First-principles data

amorphous In-Ga-Zn oxide (In:Ga:Zn = 5:1:3), Zn atom (bonded to 4 O at 1.94 to 2.24 Å), defect-free, quenched sample 4 / r2SCAN with semicore states (remark: such values missed their lab check; a learned potential made the glass) / ⁶⁷Zn quadrupole coupling constant (C_Q) 26.1 MHz
amorphous In-Ga-Zn oxide (In:Ga:Zn = 1:1:4), Zn atom (bonded to 5 O; to 4 O without the defect; 2.40 Å from the defect) at interstitial H (charge -1; as a hydroxyl; nearest metals Zn at 2.4 Å, Zn at 2.4 Å, Ga at 3.1 Å, In at 3.4 Å and Ga at 3.4 Å) / DFT-r2SCAN (remark: such values missed their lab check; a learned potential made the glass; metals trap two of the electrons, and in HSE06 such forms are almost never as stable as charge +1) / ⁶⁷Zn quadrupole coupling constant (C_Q) 16.2 MHz / quadrupolar asymmetry parameter η_Q 0.29